{"compound": "Re2YSiC", "space_group": "Cmcm, #63", "system": "under uniaxial strain of +1.5% in the [100] direction, other dimensions fixed", "method": "PET-OMat-S (machine-learned potential)", "strain energy per atom [meV/atom]": 2.910, "uniaxial stress (tension positive) [GPa]": 3.932}
{"compound": "Ga2NP", "space_group": "R3m, #160", "system": "-2.4% uniaxial deformation along [0001]", "method": "MACE-MPA-0 (machine-learned potential)", "strain energy per atom [meV/atom]": 3.448, "uniaxial stress (tension positive) [GPa]": -2.827}
{"compound": "Ni3CoSi8", "space_group": "C2/m, #12", "system": "+2% equibiaxial strain in (100), other strain components zero", "method": "GFN1-xTB (tight binding)", "strain energy per atom [meV/atom]": 8.239, "average in-plane stress (σ_xx + σ_yy)/2 (tensile > 0) [GPa]": 4.241}
{"compound": "SnPdNiAu", "space_group": "P3m1, #156", "system": "under biaxial strain of -3% in the (11-20) plane", "method": "PET-OMat-S (machine-learned potential)", "strain energy per atom [meV/atom]": 11.50, "average in-plane stress (σ_xx + σ_yy)/2 (tensile > 0) [GPa]": -3.596}
{"compound": "LaH2F", "space_group": "P6/mmm", "system": "-1% uniaxial strain along [11-20]", "method": "PBEsol", "strain energy per atom [meV/atom]": 0.537, "uniaxial stress (tension positive) [GPa]": -0.995}
{"compound": "Au2Sr3", "space_group": "R-3, #148", "system": "+2.25% shear deformation between [0001] and [11-20]", "method": "PET-OMat-S (machine-learned potential)", "strain energy per atom [meV/atom]": 0.570, "shear stress [GPa]": 0.235}
{"compound": "α-Si3N4", "space_group": "P31c", "system": "-1.6% uniaxial strain along [11-20]", "method": "PET-OMat-S (machine-learned potential)", "strain energy per atom [meV/atom]": 2.818, "uniaxial stress (tension positive) [GPa]": -5.356}
{"compound": "stishovite (SiO2)", "space_group": "P42/mnm", "system": "+6.75% shear strain between [001] and [110]", "method": "PBE", "strain energy per atom [meV/atom]": 26.33, "shear stress [GPa]": 15.52}
{"compound": "ordered Zr0.75Ti0.25PtSi", "space_group": "Pm, #6", "system": "under biaxial strain of +2% in the (001) plane", "method": "PBEsol", "strain energy per atom [meV/atom]": 13.52, "average in-plane stress (σ_xx + σ_yy)/2 (tensile > 0) [GPa]": 6.693}
{"compound": "ordered Mg0.5Zn0.5O", "space_group": "Cm, #8", "system": "+2% uniaxial deformation along [100]", "method": "PBE", "strain energy per atom [meV/atom]": 1.730, "uniaxial stress (tension positive) [GPa]": 2.347}
{"compound": "delafossite InCuO2", "system": "+1.6% equibiaxial strain in (10-10), other strain components zero", "method": "PBE", "strain energy per atom [meV/atom]": 6.646, "average in-plane stress (σ_xx + σ_yy)/2 (tensile > 0) [GPa]": 4.786}
{"compound": "Mg3Cd2O5", "space_group": "I4/mmm", "system": "+1.2% biaxial strain in the (100) plane", "method": "PET-OMAD-S (machine-learned potential)", "strain energy per atom [meV/atom]": 2.785, "average in-plane stress (σ_xx + σ_yy)/2 (tensile > 0) [GPa]": 3.303}
{"compound": "ordered ZnS0.6Se0.4", "space_group": "R3m, #160", "system": "+2.4% uniaxial deformation along [1-100]", "method": "Stillinger-Weber (force field)", "strain energy per atom [meV/atom]": 3.166, "uniaxial stress (tension positive) [GPa]": 2.035}
{"compound": "Si2GeP4", "space_group": "P21/m, #11", "system": "+3% uniaxial deformation along [001]", "method": "PBE", "strain energy per atom [meV/atom]": 3.059, "uniaxial stress (tension positive) [GPa]": 1.132}
{"compound": "Cd2PI", "space_group": "P3m1, #156", "system": "+1% uniaxial deformation along [11-20]", "method": "PBEsol", "strain energy per atom [meV/atom]": 0.394, "uniaxial stress (tension positive) [GPa]": 0.461}
{"compound": "PtCu3Al4", "space_group": "P4/mmm", "system": "+3% biaxial strain in the (001) plane", "method": "PET-MAD-S 1.6 (machine-learned potential)", "strain energy per atom [meV/atom]": 8.504, "average in-plane stress (σ_xx + σ_yy)/2 (tensile > 0) [GPa]": 3.611}
{"compound": "PbSi4CGe4", "space_group": "Imm2, #44", "system": "+3% equibiaxial strain in (001), other strain components zero", "method": "PET-MAD-S 1.6 (machine-learned potential)", "strain energy per atom [meV/atom]": 19.95, "average in-plane stress (σ_xx + σ_yy)/2 (tensile > 0) [GPa]": 4.840}
{"compound": "Nb2CN", "space_group": "Imm2, #44", "system": "under biaxial strain of +0.5% in the (001) plane", "method": "SevenNet-0 (machine-learned potential)", "strain energy per atom [meV/atom]": 1.036, "average in-plane stress (σ_xx + σ_yy)/2 (tensile > 0) [GPa]": 2.878}
{"compound": "ordered In0.25Ga0.75N", "space_group": "P3m1, #156", "system": "-3% uniaxial deformation along [0001]", "method": "PBE+D4", "strain energy per atom [meV/atom]": 10.61, "uniaxial stress (tension positive) [GPa]": -8.859}
{"compound": "In8Se5S3", "space_group": "P3m1", "system": "+0.75% shear strain between [1-100] and [11-20]", "method": "PBE+D3(BJ)", "strain energy per atom [meV/atom]": 0.105, "shear stress [GPa]": 0.170}
{"compound": "AuLuGe", "space_group": "P63mc, #186", "system": "-1% uniaxial deformation along [0001]", "method": "PBE", "strain energy per atom [meV/atom]": 0.768, "uniaxial stress (tension positive) [GPa]": -1.140}
{"compound": "ordered Hg0.5Zn0.5Se", "space_group": "P3m1, #156", "system": "under biaxial strain of +2% in the (0001) plane", "method": "PBE", "strain energy per atom [meV/atom]": 4.926, "average in-plane stress (σ_xx + σ_yy)/2 (tensile > 0) [GPa]": 1.595}
{"compound": "Pt2Si", "space_group": "P-62m, #189", "system": "under biaxial strain of +1.2% in the (0001) plane", "method": "MACE-MPA-0 (machine-learned potential)", "strain energy per atom [meV/atom]": 3.221, "average in-plane stress (σ_xx + σ_yy)/2 (tensile > 0) [GPa]": 2.843}
{"compound": "cubic TiBaO3", "space_group": "Pm-3m, #221", "system": "+0.5% uniaxial deformation along [110]", "method": "r2SCAN", "strain energy per atom [meV/atom]": 0.299, "uniaxial stress (tension positive) [GPa]": 1.494}